Simulation summary

| compound | symmetry | theory | remark | highest-frequency Γ mode without LO–TO splitting [cm⁻¹] |
|---|---|---|---|---|
| Pt2Pd3Si4 | P3m1 | PET-OMat-S (machine-learned potential) | without LO-TO splitting | 368 |